Computed values

When hafnium zirconium oxide (Hf2Zr2O) in P4/mmm is calculated with MACE-MPA-0 (machine-learned potential), the lowest zone-centre optic mode frequency (negative when imaginary) is 65.37 cm⁻¹.
We ran PET-OMat-S (machine-learned potential) on the Lu-Rh-Ni compound Lu2RhNi in P4/mmm and found that its modulus of rigidity (Hill average) is 45.32 GPa, its VRH-averaged elastic modulus E is 119.0 GPa, its C11 is 179.3 GPa, its C12 is 68.21 GPa, its C13 is 73.12 GPa and its C33 is 167.7 GPa.
We ran MACE-MPA-0 (machine-learned potential) on barium scandium ruthenium oxide (Ba2ScRuO6) in Fm-3m (remark: not the ground state) and found that its cell volume per atom is 13.9 Å³ per atom.
We ran DFT-HSE06 on InGeTe in R-3m (cell parameters taken from InSnTe) and found that its density of states N(E) averaged over approximately EF ± 0.2 eV is 0.049 states/eV per atom.
We ran DFT (LDA) on barium mercury selenide (BaHgSe2) in Amm2 and found that its conduction-band effective mass is 0.42 mₑ.
We ran DFT-PBEsol on Sr2Bi2O2Te3 in C2/m (remark: doubtful) and found that its mean high-frequency relative permittivity is 13.52 and its static refractive index n(0) averaged over directions is 3.677.
When nickel tin oxide (NiSnO2) in P6_3/mmc is calculated with MVS (remark: not the ground state), the density of states N(E) averaged over approximately EF ± 0.2 eV is 0.418 states/eV per atom, the spin polarization around the Fermi energy is 51.51 % and the largest local magnetic moment (spin contribution) is 1.563 Bohr magnetons.
When the Nb-V-Ta compound NbVTa2 in Fm-3m is calculated with DFT-HSE06, the density of states N(E) averaged over approximately EF ± 0.2 eV is 1.206 states/eV per atom and the Fermi-surface average of vF is 5.556 10⁵ m/s.